First-principles data

Sr2GeO4 in Fddd, No. 70 by r2SCAN+D3(BJ)-ATM -> volume 15.9 Å³/atom
MgTe in R-3m, No. 166, 2D sheet, layer count 1 by r2SCAN+D3(BJ) -> ionization energy 6.27 eV
Ta5W4Mo in P4/mmm, Mn substituting for Ta (site 3 of 3), 1 in 20 by r²SCAN -> substitution energy 1.24 eV
Sc2PtPd, (110) slab, ~9 Å thick, outermost Pd replaced by Ru by HISS+SOC -> work function 3.94 eV
HgZn2S3 in Pmm2, No. 25, Cd_Hg, with 25% cadmium by HSE -> lattice constant a 3.931 Å, lattice constant b 11.85 Å, lattice constant c 5.605 Å, mean distance from the doped site to its 4 nearest neighbours 2.523 Å, change in volume per atom -0.127 %
Nb(001) surface in Cccm, No. 66, 14.4 Å thick film by r²SCAN -> work function 4.58 eV; vs experiment: Nb (bcc, Im-3m): work function 4.02 eV (single crystal, (001) face)
ZnMnAsO in P4/nmm, No. 129, V_As⁰, calculated in a cell of 32 atoms by GGA-PBEsol -> density of states within about 0.4 eV of the Fermi level 0.339 states/eV per atom, spin polarisation near the Fermi level -19.19 %, largest spin moment on one atom 3.881 μB
Ba3Sr2Sb3 in P63/mcm, No. 193, V_Sb⁰, calculated in a cell of 32 atoms by HSEsol -> density of states within about 0.4 eV of the Fermi level 0.412 states/eV per atom
Hf2Zr2N3 in C2/m, No. 12 by PET-MAD-S 1.6 (machine-learned potential) -> lowest optical phonon at the zone centre (negative if imaginary) 119.4 cm⁻¹
NaCd2GaO4 in I-42m, No. 121, V_Na⁰, 40-atom cell, μi = μi(pure element) by GGA-PBEsol -> defect formation energy 4.22 eV
FeCuO in P4/nmm, No. 129, 2D sheet, 2 layers thick by PBEsol+DMFT (remark: not the ground state) -> largest lasting moment of a d shell in the paramagnet 3.758 μB, largest instantaneous moment of a d shell 3.804 μB
Zn2Ga2Al3(100) surface in C2/m, No. 12, 5.7 Å thick film by HSE (remark: doubtful: it includes the strain energy of another functional's geometry) -> surface energy 0.75 J/m2